* S2Sn, nanosheet, biaxially strained in plane by +3%: r²SCAN mean distance to the nearest neighbour 2.606 Å, height between the outermost atoms 2.848 Å, shortest distance from Sn to its first shell of neighbours 2.606 Å, longest distance from Sn to its first shell of neighbours 2.606 Å
* monoclinic FeNi2Pt3 in P2/m, biaxially strained by +1.6% in the (001) plane, cell otherwise fixed: GGA-PBEsol mean distance to the nearest neighbour 2.632 Å, shortest distance from Pt to its first shell of neighbours 2.626 Å, longest distance from Pt to its first shell of neighbours 2.721 Å
* beta-Na3PS4, under uniaxial strain of +4.5% in the [111] direction, other dimensions fixed: GGA-PBEsol mean distance to the nearest neighbour 2.352 Å, shortest distance from S to its first shell of neighbours 2.062 Å, longest distance from S to its first shell of neighbours 2.075 Å
* orthorhombic CPbSiSn in Pmm2, fixed GeSiCSn cell: GGA-PBEsol mean distance to the nearest neighbour 2.092 Å, mean distance from the Pb site to its 4 nearest neighbours 2.652 Å